Computed values

[r²SCAN+rVV10] ordered Sn₀.₂₅Ge₀.₅Si₀.₂₅ [I4̄2d]: volumetric mass density = 4.97 g/cc, ΔE vs. competing phases = 35 meV/atom, crystal binding energy relative to isolated atoms = 4.07 eV/atom
[r²SCAN+U] NaCaMgFeSi₄O₁₂ [C2]: volumetric mass density = 3.42 g/cc, ΔE vs. competing phases = 0 meV/atom
[r2SCAN meta-GGA] Ac₇Rh₅ [C2/m]: volumetric mass density = 9.45 g/cc, ΔE vs. competing phases = 11 meV/atom, crystal binding energy relative to isolated atoms = 4.99 eV/atom, electronic DOS g(EF) = 0.52 per eV per atom
[r2SCAN meta-GGA] Ti₃WMo₂B₄ [Pm]: volumetric mass density = 8.21 g/cc, ΔE vs. competing phases = 23 meV/atom, crystal binding energy relative to isolated atoms = 6.51 eV/atom, electronic DOS g(EF) = 0.27 per eV per atom
[r²SCAN+rVV10] KHoTe2 [R-3m]: volumetric mass density = 5.53 g/cc, ΔE vs. competing phases = -157 meV/atom
[r2SCAN meta-GGA] Co₃Ni₅ [P2/m]: volumetric mass density = 9.22 g/cc, ΔE vs. competing phases = 17 meV/atom, crystal binding energy relative to isolated atoms = 4.68 eV/atom, electronic DOS g(EF) = 0.89 per eV per atom
[r2SCAN meta-GGA] AgPt5S8 [F-43m]: volumetric mass density = 8.56 g/cc, crystal binding energy relative to isolated atoms = 4.28 eV/atom, electronic DOS g(EF) = 0.432 per eV per atom
[r2SCAN meta-GGA] theta-CuGa₂: volumetric mass density = 7.40 g/cc, ΔE vs. competing phases = 20 meV/atom, crystal binding energy relative to isolated atoms = 3.27 eV/atom, electronic DOS g(EF) = 0.23 per eV per atom
[r²SCAN+rVV10] BaThN₂ [R3̄m]: volumetric mass density = 8.37 g/cc, ΔE vs. competing phases = 30 meV/atom, crystal binding energy relative to isolated atoms = 6.01 eV/atom
[r2SCAN meta-GGA] Sr₅Si₂N₆ [C2/c]: volumetric mass density = 4.45 g/cc, ΔE vs. competing phases = -57 meV/atom, crystal binding energy relative to isolated atoms = 4.82 eV/atom
[r²SCAN+rVV10] C₄O₂N₁₀ [P2₁/c]: volumetric mass density = 1.78 g/cc, ΔE vs. competing phases = 589 meV/atom, crystal binding energy relative to isolated atoms = 4.98 eV/atom
[r2SCAN meta-GGA] LaAl5 [P6/mmm], no spin: volumetric mass density = 3.80 g/cc, crystal binding energy relative to isolated atoms = 3.93 eV/atom, electronic DOS g(EF) = 0.503 per eV per atom
[r²SCAN+rVV10] Mg2AuInTe4 [I-42m]: volumetric mass density = 5.47 g/cc, ΔE vs. competing phases = 43 meV/atom, crystal binding energy relative to isolated atoms = 3.11 eV/atom
[r2SCAN meta-GGA] TaMnSi [Ima2], no spin: volumetric mass density = 10.93 g/cc, crystal binding energy relative to isolated atoms = 5.73 eV/atom, electronic DOS g(EF) = 0.422 per eV per atom
[r²SCAN+rVV10] La₃CoSn₇ [Amm2]: volumetric mass density = 7.50 g/cc, ΔE vs. competing phases = 7 meV/atom, crystal binding energy relative to isolated atoms = 4.45 eV/atom, electronic DOS g(EF) = 0.38 per eV per atom
[DFT (PBEsol)] Ba₃LaIr₂O₉ [P6₃/mmc]: volumetric mass density = 7.92 g/cc, ΔE vs. competing phases = -6 meV/atom, electronic DOS g(EF) = 0.48 per eV per atom
[r2SCAN meta-GGA] CsAg2In [Pmmn]: volumetric mass density = 5.68 g/cc, ΔE vs. competing phases = 47 meV/atom, crystal binding energy relative to isolated atoms = 2.29 eV/atom, electronic DOS g(EF) = 0.41 per eV per atom
[r2SCAN meta-GGA] FeZr₃₁N₃₂ [Pm3̄m]: volumetric mass density = 7.20 g/cc, ΔE vs. competing phases = 27 meV/atom, crystal binding energy relative to isolated atoms = 7.10 eV/atom, electronic DOS g(EF) = 0.33 per eV per atom
[r²SCAN+rVV10] C4N5S3 [P21/c]: volumetric mass density = 2.25 g/cc, ΔE vs. competing phases = 297 meV/atom, crystal binding energy relative to isolated atoms = 5.06 eV/atom
[r2SCAN meta-GGA] SmInS₃ [Pnma]: volumetric mass density = 5.68 g/cc, ΔE vs. competing phases = 74 meV/atom; vs measured: SmInS3 (orthorhombic, Pbam): density = 5.08 g/cm³ (directly measured density)
[r²SCAN+rVV10] Cu₂CdSiSe₄ [I4̄2m]: volumetric mass density = 5.49 g/cc, ΔE vs. competing phases = -1 meV/atom, crystal binding energy relative to isolated atoms = 3.60 eV/atom
[r2SCAN meta-GGA] Ca2ZnIrO6 [P21/c]: volumetric mass density = 6.24 g/cc, ΔE vs. competing phases = -13 meV/atom, crystal binding energy relative to isolated atoms = 5.00 eV/atom
[r2SCAN meta-GGA] Hf₅Se [P1̄], no spin: volumetric mass density = 12.68 g/cc, crystal binding energy relative to isolated atoms = 5.94 eV/atom, electronic DOS g(EF) = 0.858 per eV per atom
[r2SCAN meta-GGA] NASICON-type KZr₂(AsO₄)₃: volumetric mass density = 3.59 g/cc, ΔE vs. competing phases = -39 meV/atom, crystal binding energy relative to isolated atoms = 5.34 eV/atom
[r²SCAN+rVV10] PNF2 [Cmc21]: volumetric mass density = 2.62 g/cc, ΔE vs. competing phases = -83 meV/atom, crystal binding energy relative to isolated atoms = 4.47 eV/atom; vs measured: PNF2 (monoclinic, P21/c): density = 2.239 g/cm³ (293 K)
[r²SCAN+rVV10] AgCd₂GaTe₄ [I4̄2m]: volumetric mass density = 5.86 g/cc, ΔE vs. competing phases = 6 meV/atom, crystal binding energy relative to isolated atoms = 2.76 eV/atom
[r2SCAN meta-GGA] Er2Au [Pnma]: volumetric mass density = 11.73 g/cc, ΔE vs. competing phases = -57 meV/atom, electronic DOS g(EF) = 0.79 per eV per atom
[r²SCAN+rVV10] NaHg2In2 [I4/mmm]: volumetric mass density = 8.27 g/cc, ΔE vs. competing phases = 57 meV/atom, crystal binding energy relative to isolated atoms = 1.70 eV/atom, electronic DOS g(EF) = 0.42 per eV per atom
[r²SCAN+rVV10] BaTl₂Sb [P4mm]: volumetric mass density = 8.11 g/cc, ΔE vs. competing phases = 0 meV/atom, crystal binding energy relative to isolated atoms = 3.05 eV/atom, electronic DOS g(EF) = 0.25 per eV per atom
[r²SCAN+rVV10] Bi2Sn2S5 [Pnma]: volumetric mass density = 6.02 g/cc, ΔE vs. competing phases = 32 meV/atom, crystal binding energy relative to isolated atoms = 3.50 eV/atom
[r2SCAN meta-GGA] Cu₄₈GaSn₁₅ [Fmm2]: volumetric mass density = 9.13 g/cc, ΔE vs. competing phases = 29 meV/atom, crystal binding energy relative to isolated atoms = 3.71 eV/atom, electronic DOS g(EF) = 0.26 per eV per atom
[r2SCAN meta-GGA] La2Sn2O7 [P21/c]: volumetric mass density = 6.26 g/cc, ΔE vs. competing phases = 196 meV/atom, crystal binding energy relative to isolated atoms = 5.73 eV/atom